DFT results

Formula & Symmetry & Method & Unit-cell edge length a [Å] & Unit-cell edge length c [Å] & Crystal density [g/cc] & avg. NN distance r_NN [Å] & min. internuclear distance [Å] \\
\hline
ZnCdO2 & P4/mmm & r2SCAN & 3.201 & 4.515 & 7.528 & 2.258 & 2.258 \\